DFT results

Calculations on the N-P pair (N_Ge–P_Ge) in diamond-cubic Ge [Fd-3m] (at the measured lattice, charge 0, C3v symmetry, local vibrational mode: the 2nd highest of 3, 2-fold degenerate) with PBEsol yield a harmonic frequency calculated in the 64-atom host supercell with one k-point of 343 cm^-1.
Calculations on interstitial C next to interstitial C in 4H-SiC [P63mc] (4H polytype, charge 0, Cs symmetry, local vibrational mode: the 5th highest of 7) with r2SCAN (remark: may lie within the host's longitudinal optical band) yield a harmonic wavenumber of 974 cm^-1 and a wavenumber ν̃ in the harmonic approximation with both defect C atoms labelled with C-13 instead of C-12 of 970 cm^-1.
Calculations on the B-H pair (B_Si–H_i) in diamond cubic Si (charge 0, C3v symmetry, local vibrational mode: the 2nd highest of 3, 2-fold degenerate) with PBEsol at r2SCAN's lattice yield a harmonic frequency calculated in the 64-atom host supercell with one k-point of 663 cm^-1.
With RPBE at r2SCAN's lattice, we obtain for Mg on Si's site next to Si on N's site in beta-Si3N4 [P63/m] (charge 0, Cs symmetry, local vibrational mode: the only one, mostly of atoms other than the defect's Si, in a phonon gap) (remark: its lab check passed, but had no case like this) a harmonic wavenumber of 793 cm^-1.
Calculations on the band of the bend of NH bonded to C and Hf (mixed with the skeletal bend at OH bonded to two Hf; the lower in wavenumber of 2 such; one mode per cell) at the reacting site after the step OH* + aniline → NHPh* + H2O on hydroxylated monoclinic HfO2(-111), with 2.3 terminal OH and 2.3 bridging OH per nm² (1.3 nm² cell) with rev-vdW-DF2 (remark: such values missed their lab check in r2SCAN+rVV10; the product may have lower forms; less sure, as it couples to atoms that were held) yield a harmonic wavenumber of 446 cm^-1.
With PBEsol, we obtain for the band of the antisymmetric deformation of CH3 bonded to N (4 modes per cell) at the reacting site after the step O-H* + SiMe2(NMe2)2 → O-SiMe2(NMe2)* + HNMe2 on hydroxylated α-cristobalite SiO2(101) (single silanols, 4.9 OH/nm²) (1.6 nm² supercell) (remark: such values missed their lab check in r2SCAN+rVV10; the product may have lower forms) a harmonic freq. (intensity-weighted avg.) of 1430 cm^-1.
Calculations on the Cd-H pair (Cd_Ga–H_i) in wurtzite GaN (charge 0, Cs symmetry, local vibrational mode: the highest of 4, mainly a stretch of N-H) with r2SCAN yield a harmonic wavenumber of 3310 cm^-1, a harmonic LVM frequency ω after D-for-H substitution at the defect of 2415 cm^-1 and a harmonic frequency ω with nitrogen-15 substituted for one nitrogen-14 atom at a distance of 1.02 Å from the defect's hydrogen of 3303 cm^-1.
Calculations on the Hf-H pair (Hf_Al–H_i) in alpha-Al2O3 (charge -1, C1 but nearly C3 symmetry, local vibrational mode: the 2nd highest of 3) with HSE06 at r2SCAN's lattice yield a harmonic wavenumber of 1203 cm^-1.
Calculations on the band of the rock of NH2 bonded to Al (mixed with the wag of NH2 bonded to Al; rock of NH3 bonded to Al; the highest in wavenumber of 3 such; 5 modes per cell) on AlN(0001), with NH2 on three in four of the top Al atoms and NH3 on the rest (1.0 nm² cell) with r2SCAN+rVV10 (remark: the slab has an unscreened polarization field) yield a harmonic freq. (intensity-weighted avg.) of 814 cm^-1 and a harmonic freq. (deuterated, H → D) of 615 cm^-1.
Calculations on the Mg-Si pair (Mg_Zn–Si_Ga) in InGaZnO4 [P2/m] (Ga and Zn ordered in rows, charge +1, C1 symmetry, local vibrational mode: the highest of 4, mainly a stretch of O-Si) with r2SCAN (remark: its lab check passed, but had no case like this) yield a harmonic wavenumber of 911 cm^-1, a harmonic LVM frequency ω with ³⁰Si instead of ²⁸Si as the defect Si atom of 899 cm^-1 and an ω_harm (¹⁶O→¹⁸O, one O at 1.63 Å from defect Si) of 886 cm^-1.
With ωB97X-D3(BJ), we obtain for gaseous GeH2Cl (name: chlorogermyl radical) a harmonic vibrational frequency of mode 1 of 6 (ascending order) of 433 cm^-1, a harmonic vibrational frequency of mode 2 of 6 (ascending order) of 603 cm^-1, a harmonic vibrational frequency of mode 3 of 6 (ascending order) of 681 cm^-1, a harmonic vibrational frequency of mode 4 of 6 (ascending order) of 846 cm^-1, a harmonic vibrational frequency of mode 5 of 6 (ascending order) of 2110 cm^-1 and a harmonic vibrational frequency of mode 6 of 6 (ascending order) of 2150 cm^-1.